## orthorhombic Mn2FeCoP2 in Pmc2_1, #26
DFT-r2SCAN results
resistivity times mean free path along worst axis: 102 ×10⁻¹⁶ Ω m²

## orthorhombic I3Cl in Cmc2_1, #36
r²SCAN+rVV10 results
nearest neighbours (I–Cl): 2.53 Å
nearest neighbours (I–I): 2.89 Å

## monoclinic Sc4Bi2AsTe in P2/m, #10
r²SCAN+rVV10 results
shear modulus: 44.4 GPa
Young's modulus: 111 GPa
Poisson ratio: 0.25
density: 6.75 g/cm³
hydrostatic bulk modulus: 73.4 GPa
universal anisotropy index: 0.77

## monoclinic KNaMn2Cl6 in C2/c, #15
r²SCAN+U+rVV10 results
formation energy: -1.8 eV per atom

## FeIr2 in C2/m
DFT-r2SCAN results
nearest neighbours (Ir–Ir): 2.62 Å
nearest neighbours (Fe–Ir): 2.64 Å

## orthorhombic NbVO4 in C222_1, #20
r²SCAN+U results
volume: 12 Å³ per atom

## monoclinic La4RhPtBr2 in P2/m, #10
r²SCAN+rVV10 results
volume: 30 Å³ per atom

## monoclinic V2Pd5Pt5 in C2/m, #12
DFT-r2SCAN results
largest spin moment within a sphere: 1.20 μB

## tetragonal Au2RhIn in I-4m2, #119
DFT-r2SCAN results
absorption of a small sphere in water (400 to 700 nm): 16 μm²/μm³
absorption of a small sphere in water (700 to 1350 nm): 6.5 μm²/μm³

## rhombohedral Ca2Mg2Zn15 in R-3m, #166
DFT-r2SCAN results
width of hyperbolic range: 0.00 eV
mean interband ε2 from 800 to 2500 nm: 52

## monoclinic PbEuI4 in C2/m, #12
r²SCAN+rVV10 results
hole mass (along b): 10 m_e

## tetragonal LaMnO4 in I4_1/amd, #141
r²SCAN+U results
nearest neighbours (Mn–O): 1.69 Å
nearest neighbours (La–O): 2.47 Å

## cubic Mg3Co2Si in Fd-3m, #227
DFT-HSE06 results
calculated band gap: 0.0 eV

## tetragonal MgZr4 in I4/m, #87
DFT-r2SCAN results
width of hyperbolic range: 0.00 eV
mean interband ε2 from 800 to 2500 nm: 53

## Ca8Bi3Sb3 in C2
r²SCAN+rVV10 results
shear modulus: 19.6 GPa
Young's modulus: 50.6 GPa
Poisson ratio: 0.29
density: 5.07 g/cm³
hydrostatic bulk modulus: 40.7 GPa
universal anisotropy index: 0.52

## trigonal BaCaAu2P2 in P-3m1, #164
DFT-r2SCAN results
colour CIELAB (L*): 70
colour CIELAB (a*): -2
colour CIELAB (b*): 0.00
colour CIELAB (C*): 2